{"formula": "clean AlN(10-10)", "case": "surface Al atom (bonded to 3 N, and to Cl of the adsorbate; level with the adsorbate-free surface's top heavy atom; Al-N 1.88 to 1.94 Å, Al-adsorbate Cl 2.33 Å; one of 2 alike) beside the adsorbed product of the step TiCl4 → TiCl3* + Cl*, coverage 1.08 per nm²", "xc": "PBEsol ΔSCF on r2SCAN+rVV10 geometries", "remark": "its lab check passed, but had no case like this; the product may have lower forms", "core-level Al 2p3/2 binding-energy shift (relative to the substrate's own line) [eV]": 1.23}
{"formula": "NH2/H-terminated Si(100)-(2×1) (one of each per dimer, all NH2 on the same side of the dimer row)", "case": "band of the Hf-Cl stretch of Cl bonded to Hf (mixed with the motion of the slab's own bonds; the higher in wavenumber of 2 such; one mode per cell) at the reacting site after the step N-H* + HfCl4 → N-HfCl3* + HCl, 1.2 nm² cell", "xc": "PBEsol", "remark": "not checked against measurements; the product may have lower forms; less sure, as it couples to atoms that were held; rough, from few k-points", "infrared intensity (per cell, summed over both in-plane directions) [km/mol]": 20}
{"formula": "RuAl", "sg": "Pm-3m", "case": "Sc migration by the vacancy mechanism, on Al's site, paired with a vacancy of Al", "xc": "optB86b-vdW on r2SCAN geometries", "remark": "not checked against measurements; a structure wasn't relaxed in its final electronic state; an upper bound; activation energies built on it missed their lab check", "migration barrier (in all three dimensions) [eV]": 3.13, "top of the highest hop in which the guest moves (above the lowest guest-vacancy pair) [eV]": 2.87}
{"formula": "amorphous In-Ga-O with In:Ga = 3:1", "case": "In atom (bonded to 6 O at 2.09 to 2.31 Å), defect-free, quenched sample 7", "xc": "r²SCAN", "remark": "such values missed their lab check, which had only other elements; a learned potential made the glass", "quadrupole coupling C_Q of ¹¹⁵In [MHz]": -222, "field-gradient asymmetry η": 0.42}
{"formula": "clean GaN(11-20)", "case": "reaction Mg(C5H5)2(g) → MgC5H5* + C5H5* (dissociative adsorption; MgC5H5 goes to the Ga atom and C5H5 to the N atom) at two top atoms that face each other across a trough (bare Ga and bare N), 1.14 nm² cell", "xc": "ωB97M-V//r2SCAN+rVV10", "remark": "not checked against measurements", "adsorption energy before reaction (negative if bound) [eV]": -1.98}
{"formula": "interstitial H in amorphous In-Zn oxide (In:Zn = 1:2)", "case": "156-atom sample no. 4, Fermi level at the conduction band minimum, against ½H2", "xc": "DD-PBE0", "remark": "a learned potential made the glass; the activation energy is too high, to judge by measurements", "lowest formation energy plus long-range migration barrier (charge +1) [eV]": 0.25}
{"formula": "substitutional gallium on an zirconium site in a-ZrB2", "case": "mean over sites", "xc": "r²SCAN", "remark": "not checked against measurements; a learned potential made the glass; some hops differ from the host atom's; sites were chosen for an easy hop of the host's atom", "binding energy to a neighbouring Zr vacancy (positive if they attract) [eV]": 0.20}
{"formula": "fluorite CaF2", "case": "Ag interstitial defect", "xc": "r2SCAN with HSE06 band edges", "remark": "a lower state may be missing; the guest may have taken a host atom's site", "zero phonon line (hole capture at charge -1) [eV]": 7.41, "relaxation energy (hole capture at charge -1) [eV]": 2.19, "emission width at 300 K (hole capture at charge -1) [eV]": 0.83}
{"formula": "CaSi2", "sg": "R-3m", "case": "defect formed when C substituted on the Ca site rearranges", "xc": "PBEsol + defect scattering theory", "remark": "not checked against measurements; a host atom left its site as it relaxed", "residual resistivity in the dilute limit (averaged over directions) [μΩ cm per at.%]": 95.5}
{"formula": "β-ZrF4(100) with one added ZrF4 unit", "case": "ligand transfer F* + Zn(C2H5)2 → C2H5* + ZnF(C2H5), which hands C2H5 to the added Zr atom (originally bonded to 6 F), 1.54 nm² cell", "xc": "r2SCAN+rVV10", "remark": "not checked against measurements", "adsorption energy before reaction (negative if bound) [eV]": -0.82, "reaction energy (from the separated reactants to the adsorbed products, before desorption) [eV]": -0.80, "reaction energy (from the separated reactants to the separated products, in the surface's lowest form found) [eV]": 0.76}
{"formula": "polar orthorhombic (Pca21) ZrO2 with Ba on 6.25% of the cation sites and compensating vacancies on 3.12% of the O sites", "case": "clamped to the polar phase's (001) plane at +2% biaxial strain, in its own lowest orientation, one quasi-random Zr30Ba2O62 cell", "xc": "r2SCAN+rVV10", "effective coordination number of Ba": 6.7, "mean bond length of Ba [Å]": 2.626, "effective coordination number of Zr": 6.4, "mean bond length of Zr [Å]": 2.143, "effective coordination number of O": 3.2, "mean bond length of O [Å]": 2.144}
{"formula": "reaction Ru(EtCp)(dmpd)* + O* → Ru(CH3C(CH)CHC(CH2)CH3)(EtCp)* + OH* on Ru(10-15) precovered with 5.9 O per nm²", "case": "1.69 nm² cell, dmpd: 2,4-dimethylpentadienyl", "xc": "harmonic transition-state theory on rev-vdW-DF2", "remark": "this method missed its lab check on clean surfaces' barriers; the layer rearranges into a higher form than its reference, and a lower one may exist; the barrier may be far too high, as the path may not begin at the reactant's lowest pose; the search may have missed a lower arrangement of the layer; may be too fast, as any rise to the separated fragments isn't counted", "log10 of the forward rate constant in s⁻¹ (200 °C, per site at unit coverages)": -7.3, "log10 of the forward rate constant in s⁻¹ (300 °C, per site at unit coverages)": -3.7, "log10 of the forward rate constant in s⁻¹ (400 °C, per site at unit coverages)": -1.3}
{"formula": "β-Si3N4(0001) with 6.0 NH2 and 6.0 NH per nm²", "case": "band of the twist of NH2 bonded to Hf and Si (mixed with the rock of NH2 bonded to Hf and Si; the 3rd highest in wavenumber of 3 such; one mode per cell) at the reacting site after the step N-H* + HfBr4 → N-HfBr3* + HBr, 1.5 nm² cell", "xc": "rev-vdW-DF2", "remark": "such values missed their lab check in r2SCAN+rVV10; the product may have lower forms; less sure, as it couples to atoms that were held", "harmonic wavenumber [cm-1]": 683}
{"formula": "amorphous In-Ga-Zn-O (In:Ga:Zn = 1:1:4)", "case": "H atom (neighbours Zn at 1.64 Å (which has 2 O), Zn at 1.71 Å (4 O); nearest O at 2.57 and 2.82 Å) at an O vacancy with one H 2.9 Å away (charge -1; as H on metal; the missing O was bonded to 4 Zn; the metals nearest to the vacant site are Zn at 1.1 Å, Zn at 1.6 Å, Zn at 2.2 Å, Zn at 3.2 Å and Zn at 3.3 Å)", "xc": "HSE06 on r2SCAN geometries", "remark": "such values missed their lab check, which had only other elements; a learned potential made the glass; metals trap two of the electrons, and in HSE06 such forms are almost never as stable as charge +1; includes a lasting rearrangement of the glass", "quadrupole coupling C_Q of ²H [MHz]": 0.068, "field-gradient asymmetry η": 0.40}
{"formula": "C", "sg": "Fd-3m", "case": "Al on C's site next to B on C's site, charge -1, spin 1/2, about C3v symmetry, nucleus: C with 4 C at 1.52 to 1.54 Å, 3.68 Å from the atom with the most spin, mean of 3 alike", "xc": "HSE06", "principal ¹³C hyperfine value (smallest in size) [MHz]": 11.7, "principal ¹³C hyperfine value (middle in size) [MHz]": 11.9, "principal ¹³C hyperfine value (largest in size) [MHz]": 17.1, "core-polarization part of the isotropic ¹³C hyperfine coupling [MHz]": -1.34}
{"formula": "an O vacancy holding one H in amorphous In-Ga-Sn-Zn oxide (In:Ga:Sn:Zn = 2:1:1:2)", "case": "mean over sites, Fermi level at the conduction band minimum, against ½O2 and ½H2", "xc": "DD-PBE0", "remark": "a learned potential made the glass; not checked against measurements; some of its traps are shallow in r2SCAN, and may ionise in a larger cell; at some sites another trap is over 1 eV lower", "formation energy (charge -1) [eV]": 4.27}